crystal	system	functional	E_vac − E_CBM [eV]
PdN2O6	sheet	HISS	4.40